DFT results

Al(dmap)I adsorbed on Al-terminated NiAl(100), dmap: 1-dimethylamino-2-propoxide by rev-vdW-DF2 (remark: some starts fell apart, so it may be short-lived) => Al-N bond length within the adsorbate 2.06 Å, longest C-N bond length within the adsorbate 1.49 Å, Al-I bond length within the adsorbate 2.69 Å